Calculated properties

crystal, symmetry, system, theory, remark, result
moganite (SiO2), C2/c, positive charge carriers (holes), HSE06 with spin–orbit coupling, "The holes are so heavy that they may hop rather than move in bands, which the calculation assumes", thermopower at 600 K for a doping level of 1e+18 cm⁻³ 848 uV/K; thermopower at 600 K for a doping level of 1e+19 cm⁻³ 649 uV/K; thermopower at 600 K for a doping level of 1e+20 cm⁻³ 451 uV/K; thermopower at 600 K for a doping level of 1e+21 cm⁻³ 256 uV/K
In6Se7, P21/m, holes, r²SCAN with spin–orbit coupling, "The undoped crystal's own electrons and holes change the coefficient by 10 μV/K or more up to 10¹⁹ per cm³ at 300 K, up to 10¹⁹ at 600 K and up to 10²⁰ at 900 K, and the second set's often at heavier doping and lower temperature too. Those values, of which some even have their sign reversed, hang on the gap, and on giving electrons and holes the same relaxation time. r2SCAN usually makes a gap too narrow. HSE06 gives these bands a gap of 0.30 eV", thermopower at 600 K for a doping level of 1e+18 cm⁻³ -28 uV/K; thermopower at 600 K for a doping level of 1e+19 cm⁻³ 71 uV/K; thermopower at 600 K for a doping level of 1e+20 cm⁻³ 113 uV/K; thermopower at 600 K for a doping level of 1e+21 cm⁻³ 41 uV/K
monoclinic InBi2YO6, P21/c, conduction-band electrons, r²SCAN with spin–orbit coupling, -, thermopower at 600 K for a doping level of 1e+18 cm⁻³ -697 uV/K; thermopower at 600 K for a doping level of 1e+19 cm⁻³ -499 uV/K; thermopower at 600 K for a doping level of 1e+20 cm⁻³ -302 uV/K; thermopower at 600 K for a doping level of 1e+21 cm⁻³ -121 uV/K
trigonal Al4CaBaO8, P-31m, conduction-band electrons, HSE06 with spin–orbit coupling, -, thermopower at 600 K for a doping level of 1e+18 cm⁻³ -465 uV/K; thermopower at 600 K for a doping level of 1e+19 cm⁻³ -270 uV/K; thermopower at 600 K for a doping level of 1e+20 cm⁻³ -103 uV/K